transition-state theory on r2SCAN+rVV10 run on hydroxylated bixbyite In2O3(111), with 3.4 bridging OH per nm², reaction OH* + NH3 → NH2* + H2O (surface group's replacement), 1.78 nm² cell (remark: not checked against measurements; the barrier may be largely the molecule's release from another site; the products lie above the transition state) finished: lg(r/s⁻¹) per free surface site, gas → TS, 1 Torr, 300 °C = 2.2, lg(r/s⁻¹) per free surface site, gas → TS, 1 Torr, 400 °C = 2.2, log10 k (s⁻¹) for barrier crossing from the adsorbed state, 100 °C = -0.7, log10 k (s⁻¹) for barrier crossing from the adsorbed state, 200 °C = 2.2, log10 k (s⁻¹) for barrier crossing from the adsorbed state, 300 °C = 4.0, log10 k (s⁻¹) for barrier crossing from the adsorbed state, 400 °C = 5.3
DD-PBE0 on HSE06 geometries run on wurtzite AlN, carbon–titanium complex (CN–TiAl), charge -1, spin 1/2, about Cs symmetry, nucleus: Al with 4 N at 1.85 to 1.90 Å, 3.14 Å from the atom with the most spin, mean of 2 alike (remark: the sign means little, as η is near 1) finished: ²⁷Al quadrupolar coupling constant = 2.84 MHz
rev-vdW-DF2 run on HCOOH adsorbate on Mo(321) precovered with acetylacetonate (acac) at an areal density of 1.8 nm⁻², 1.67 nm² cell, acac: acetylacetonate (remark: the layer has a lower arrangement that the search missed) finished: minimum bond length from adsorbed-species oxygen to surface molybdenum = 2.01 angstrom, minimum bond length from adsorbed-species carbon to surface molybdenum = 2.27 angstrom, d_max(O-C) within the adsorbate = 1.47 angstrom, C-H bond length of the adsorbed species = 1.10 angstrom, O-H bond length of the adsorbed species = 0.99 angstrom
rev-vdW-DF2 run on pristine Pd(111), ordered monolayer of the thiol C8H18S (R-SH → RS* + ½ H2, R = octyl), 4.36 molecules per square nanometre, with 2 in the computational cell (remark: this kind of calculation missed its lab check; r2SCAN+rVV10's magnetism here may be an artefact) finished: height of the monolayer's topmost atom above that of the uncoated surface, excluding hydrogen atoms = 9.8 angstrom
optB88-vdW//rev-vdW-DF2 run on atomic H on IrSi(011), Si termination, axis convention b < a < c, precovered by 10.2 P per nm², in-plane cell area 1.57 nm² (remark: the same calculation in rev-vdW-DF2 missed its lab check on clean surfaces; the surface itself rearranges) finished: E_f [reference species: H2(g)] = -0.17 eV, E_ads − E_ads(clean surface), positive if weaker = 0.12 eV
DFT (r2SCAN) run on Pd2Si (P-62m), Sc migration by the vacancy mechanism, on Pd's site, paired with a vacancy of Pd (remark: not checked against measurements; activation energies built on it missed their lab check) finished: migration energy in the (001) plane = 1.18 eV, upper limit on the migration energy for diffusion in all three dimensions = 1.95 eV, highest saddle-point energy for solute jumps, relative to the most stable solute–vacancy pair = 0.93 eV
hybrid DFT (HSE06) run on Te on Si's site near the interface of pseudomorphic Si0.75Ge0.25 on Si(001), 2.0 Å into the Si from interface 1, at a site bonded to 4 Si, Fermi level at the VBM of Si0.75Ge0.25, against trigonal Te and Si (remark: one site in one model; not checked against measurements) finished: defect formation energy in charge state +2 = 1.12 eV, defect formation energy in charge state +1 = 1.60 eV, defect formation energy in charge state 0 = 2.33 eV
r2SCAN+rVV10 run on Si(100)-p(2×2), bare, with buckled dimers, reaction TaCl5 → TaCl4* + Cl* (dissociative adsorption), in-plane supercell area of 1.18 nm² finished: post-reaction bond distance R(Ta-Si) of the newly formed bond = 2.54 angstrom, post-reaction bond distance R(Cl-Si) of the newly formed bond = 2.08 angstrom